Calculated properties

formula  space group  theory  remark  magnetization M [Bohr magnetons per atom]
La5As4S  Immm  r²SCAN  -  0.00
Ho3CrO6  R-3  r²SCAN  4f moments left out; the magnetic order is undecided  0.00